Computed values

Crystal & Case & Theory & Remark & Result \\
\hline
amorphous In-Ga-Zn oxide (In:Ga:Zn = 3:2:1) & O atom (neighbours Ga at 1.90 Å (which has 5 O), Zn at 1.93 Å (4 O), Zn at 1.97 Å (5 O), In at 2.64 Å (5 O); 2.66 Å from the defect) at an O vacancy (charge +2; the missing O was bonded to 2 In, 1 Ga and 1 Zn; nearest metals In at 2.4 Å, In at 2.5 Å, Ga at 2.6 Å, Zn at 2.9 Å and Zn at 3.0 Å), 1 eV broadening, energy scale calibrated to ZnO's measured peak & LAK with a full core hole on r2SCAN geometries & not checked against measurements; a learned potential made the glass & oxygen K-edge photoabsorption cross section at peak 1 of 3 1.33 Mb; peak absorption cross section at the oxygen K edge (2nd peak out of 3) 0.51 Mb; absolute height of the 3rd of 3 oxygen K-edge absorption peaks 0.70 Mb \\
amorphous 2:3:1 indium-gallium-zinc oxide & O atom (neighbours Ga at 1.84 Å (which has 5 O), Ga at 1.84 Å (4 O)), sample 7, generated by quenching, no defect introduced, smeared by 1 eV, energy axis anchored to the peak position measured for ZnO & LAK with a full core hole on r2SCAN geometries & not checked against measurements; a learned potential made the glass & oxygen K-edge photoabsorption cross section at peak 1 of 4 1.18 Mb; peak absorption cross section at the oxygen K edge (2nd peak out of 4) 0.81 Mb; absolute height of the 3rd of 4 oxygen K-edge absorption peaks 0.52 Mb; O K-edge absorption cross section at the 4th of 4 peaks 0.45 Mb \\